Calculations on Rb2Cs2Br3I in Cmmm with hybrid DFT (HSE06) yield a calculated band gap E_g of 4.97 eV. With HSE12s, we obtain for TiCu3 in I4/mmm (on the lattice of TiAl3) a DOS within ~0.2 eV of E_F of 0.368 states/eV per atom, a degree of spin polarisation around E_F of 24.60 % and a largest atomic spin magnetic moment of 0.928 μ_B. With DFT (r2SCAN), we obtain for Y2C3N6 in C2/m (biaxial ε_∥ = +2.4%, (001) plane) a unit cell dimension a of 14.64 Å, a cell length b of 3.870 Å, a cell parameter along the c axis of 5.187 Å, a crystal density of 3.391 g/cm³, an avg. NN distance r_NN of 1.425 Å and a shortest bond length from N to its first coordination sphere of 1.211 Å. Calculations on CuNiMg4 in I422 with DFT (LDA) yield a cell volume per atom of 16.5 Å3/atom. Calculations on ZnTi2Ge in P4/mmm with PBEsol+DMFT yield a calculated band gap E_g of 0.00 eV. With PET-OMat-S (machine-learned potential), we obtain for VNa2KO4 in I-42m (at p = 2.5 GPa) a cell volume per atom of 15.0 Å3/atom. Calculations on AuCa2N in R3m (keeping the Sr2AuN lattice) with SCAN yield a calculated band gap E_g of 0.72 eV. With hybrid DFT (HSE06), we obtain for Cs2TeCl4Br2 in I4/mmm a calculated band gap E_g of 3.09 eV.